Formula; Space group; Theory; Result
C8H5Cl2NO; #14; r2SCAN+rVV10; "average net Bader charge per C atom 0.27 e; average net Bader charge per H atom 0.17 e; average net Bader charge per O atom -1.23 e; average net Bader charge per N atom -1.35 e; average net Bader charge per Cl atom -0.20 e"
BaPtAgSb2; #129; r2SCAN+rVV10; "average net Bader charge per Ba atom 1.31 e; average net Bader charge per Pt atom -1.09 e; average net Bader charge per Ag atom -0.18 e; average net Bader charge per Sb atom -0.02 e"
quadruple perovskite BiMn7O12; #12; r2SCAN+U; "average net Bader charge per Bi atom 1.98 e; average net Bader charge per Mn atom 1.81 e; average net Bader charge per O atom -1.22 e"
RbSiTe3; #2; r2SCAN+rVV10; "average net Bader charge per Rb atom 0.80 e; average net Bader charge per Si atom 0.87 e; average net Bader charge per Te atom -0.56 e"
Sr2RhAu3Sn4; #115; r2SCAN meta-GGA; "average net Bader charge per Sr atom 1.45 e; average net Bader charge per Rh atom -0.78 e; average net Bader charge per Au atom -1.08 e; average net Bader charge per Sn atom 0.28 e"
Mg4NiGa3; #25; r2SCAN meta-GGA; "average net Bader charge per Mg atom 1.52 e; average net Bader charge per Ni atom -1.73 e; average net Bader charge per Ga atom -1.45 e"
K3YSb2Te6; #12; r2SCAN+rVV10; "average net Bader charge per K atom 0.78 e; average net Bader charge per Y atom 1.87 e; average net Bader charge per Sb atom 0.75 e; average net Bader charge per Te atom -0.95 e"
Zr2Ni3Si5; Ibam; r2SCAN meta-GGA; "average net Bader charge per Zr atom 1.61 e; average net Bader charge per Ni atom -1.00 e; average net Bader charge per Si atom -0.04 e"
CaYPtZn; #38; r2SCAN meta-GGA; "average net Bader charge per Ca atom 1.34 e; average net Bader charge per Y atom 1.62 e; average net Bader charge per Pt atom -2.06 e; average net Bader charge per Zn atom -0.90 e"
Li4OCl2; #139; r2SCAN meta-GGA; "average net Bader charge per Li atom 0.90 e; average net Bader charge per O atom -1.73 e; average net Bader charge per Cl atom -0.93 e"
Sr2Zn4Ga; #11; r2SCAN meta-GGA; "average net Bader charge per Sr atom 1.32 e; average net Bader charge per Zn atom -0.48 e; average net Bader charge per Ga atom -0.73 e"
KHf2(AsO4)3; #167; r2SCAN meta-GGA; "average net Bader charge per K atom 0.90 e; average net Bader charge per Hf atom 2.84 e; average net Bader charge per As atom 2.94 e; average net Bader charge per O atom -1.28 e"
CoPO4; #29; r2SCAN+U; "average net Bader charge per Co atom 1.79 e; average net Bader charge per P atom 3.89 e; average net Bader charge per O atom -1.42 e"
Na3POSe3; #36; r2SCAN meta-GGA; "average net Bader charge per Na atom 0.87 e; average net Bader charge per P atom 1.53 e; average net Bader charge per O atom -1.57 e; average net Bader charge per Se atom -0.85 e"
Sc2PdIn; P4/mmm; r2SCAN meta-GGA; "average net Bader charge per Sc atom 1.51 e; average net Bader charge per Pd atom -1.72 e; average net Bader charge per In atom -1.30 e"
Hf2ZrCo; #123; r2SCAN meta-GGA; "average net Bader charge per Hf atom 0.55 e; average net Bader charge per Zr atom 0.33 e; average net Bader charge per Co atom -1.43 e"
HfNi7As2; I4/mmm; r2SCAN meta-GGA; "average net Bader charge per Hf atom 1.61 e; average net Bader charge per Ni atom -0.15 e; average net Bader charge per As atom -0.29 e"
Rb3BiBr6; #62; r2SCAN+rVV10; "average net Bader charge per Rb atom 0.86 e; average net Bader charge per Bi atom 1.52 e; average net Bader charge per Br atom -0.68 e"
Sr2CaGa2; #166; r2SCAN meta-GGA; "average net Bader charge per Sr atom 1.19 e; average net Bader charge per Ca atom 1.12 e; average net Bader charge per Ga atom -1.75 e"
CrPd5Bi; #123; r2SCAN meta-GGA; "average net Bader charge per Cr atom 1.01 e; average net Bader charge per Pd atom -0.32 e; average net Bader charge per Bi atom 0.57 e"
K3US4; #13; r2SCAN+rVV10; "average net Bader charge per K atom 0.81 e; average net Bader charge per U atom 2.19 e; average net Bader charge per S atom -1.15 e"
Ba2Rh3Sn5; Ibam; r2SCAN meta-GGA; "average net Bader charge per Ba atom 1.22 e; average net Bader charge per Rh atom -0.89 e; average net Bader charge per Sn atom 0.05 e"
Cu3Ir4O12; #204; r2SCAN+U; "average net Bader charge per Cu atom 1.20 e; average net Bader charge per Ir atom 1.97 e; average net Bader charge per O atom -0.96 e"
Y3Mg3PtGe2; P-62m; r2SCAN meta-GGA; "average net Bader charge per Y atom 1.61 e; average net Bader charge per Mg atom 1.47 e; average net Bader charge per Pt atom -4.06 e; average net Bader charge per Ge atom -2.59 e"